compound	space group	system	functional	direction-averaged surface stress (tensile positive) [N/m]
YGe(100)	Pnma	Y termination above Ge	r²SCAN	0.8
Ba2Cd2Sb3(010)	C2/m	Ba2Cd2Sb3 termination above Ba2Cd2Sb3	r2SCAN+rVV10	0.3
Sc6IrTe2	P-62m	(10-10) surface, ending in Sc over Te	r²SCAN	-0.2
LaZn2(110)	Imma	Zn termination above La	r²SCAN	0.8
Ni4Pt	I4/m	(101) surface, ending in Ni over Ni and Pt	r²SCAN	1.0
ScNiSn	P-62m	(10-10) surface, ending in Sc over Ni	r²SCAN	1.9
ErRh3Si2(011)	Imma	a half-occupied layer of Rh termination above Er	r²SCAN	1.2
Cd2ZnO3(110)	Imm2	a half-occupied layer of O termination above Cd	r²SCAN	1.2
Sr2Zn2As3	C2/m	(001) surface, ending in Sr over As	r²SCAN	0.2
rock-salt calcium telluride(100)	Fm-3m	CaTe termination above CaTe	r2SCAN+rVV10	0.8
plutonium monosulfide(0001)	R-3m	a half-occupied layer of S termination above Pu	r²SCAN	0.0
Sr3NiRhO6(11-20)	R-3c	2 Sr termination above 2 O	r²SCAN	1.5
RuIrO4	Cmmm	(100) surface, ending in O over RuIrO2	r²SCAN	0.4
SrHg2(011)	Imma	Hg termination above Sr	r²SCAN	0.4
YbAu(100)	Pnma	Au termination above Yb	r²SCAN	0.6
BaSr2SnO(100)	P4/mmm	a half-occupied layer of BaSrO termination above SrSn	r2SCAN+rVV10	0.7
Ta6MoIr(114)	I4/mmm	Ta6MoIr termination above Ta6MoIr	r²SCAN	3.6
MgZn2-type ScRu2(10-11)	-	a half-occupied layer of Ru termination above ScRu	r²SCAN	3.7
SmPt4In(110)	F-43m	a half-occupied layer of Pt termination above SmPt2In	r²SCAN	1.5
Ti2VC2(101)	C2/m	Ti2VC2 termination above Ti2VC2	r²SCAN	3.0
SrSi6(100)	Cmcm	SrSi6 termination above SrSi6	r²SCAN	-1.5
Mn2TaS6(20-3)	C2/m	S (out of TaS2) termination above S (out of MnS2), MnS (out of MnS2), TaS (out of TaS2) and S	r2SCAN+rVV10	0.3
Ta2MoO6(110)	C2/m	O termination above O and Ta	r²SCAN	-0.4
C15 HoIr2(311)	-	a half-occupied layer of Ir termination above Ho	r²SCAN	2.8